Calculations on VMo2TaO8 in P3m1 with r2SCAN+rVV10 yield a spin polarization near the Fermi level of -46.35 % and a max. atomic spin moment m_s of 0.920 μ_B.
With PET-OMat-S (machine-learned potential), we obtain for VSnGe in P3_112, No. 151 a K_0 of 121 GPa.
Calculations on ZnCu2Ag in P4/mmm, No. 123 with DFT-HSE06 yield a N(E) within ~0.2 eV of E_F of 0.230 states/eV per atom, an average v_F of 13.02 10⁵ m/s, a G_VRH of 38.34 GPa, a polycrystalline Young's modulus (Hill) of 102.8 GPa, an elastic constant C11 of 133.6 GPa and an elastic constant C12 of 92.41 GPa.
Calculations on RbMgBiCl6 in P312 with DFT (LDA) yield a mean atomic volume of 29.1 A^3/atom.
Calculations on Rb2NbBr2I4 in C2/m, No. 12 (uniaxial strain ∥ [100]: +0.5%) with SevenNet-0 (machine-learned potential) yield a mean atomic volume of 42.4 A^3/atom.
With r2SCAN+D3(BJ), we obtain for C4H11NO2 in P2_1/c, No. 14 (pressure: 1.5 GPa) a softest optical mode frequency at q = 0 (negative if unstable) of 73.85 cm^-1.
With DFT-PBEsol, we obtain for LaCu2AsP in Fmm2, No. 42 a mean atomic volume of 17.3 A^3/atom.
Calculations on SrZrWO6 in P312, No. 149 with PET-OMat-S (machine-learned potential) yield a softest optical mode frequency at q = 0 (negative if unstable) of 71.96 cm^-1.
Calculations on PbAg2GeO4 in I222, No. 23 (pressure: 4 GPa) with SevenNet-0 (machine-learned potential) yield a mean atomic volume of 14.6 A^3/atom.
With DFT-r2SCAN, we obtain for ordered ZnAs0.75P1.25 in P1, No. 1 a theoretical minimum direct energy gap of 1.934 eV.
With DFT-r2SCAN, we obtain for OsTlBr6 in R-3m, No. 166 (uniaxial strain ∥ [11-20]: -1.5%) (remark: doubtful) an electron band mass of 2.08 m_e.
With DFT-PBEsol, we obtain for Fe4Co4SiGe3 in Cc, No. 9 a heat of formation of -0.24 eV/atom.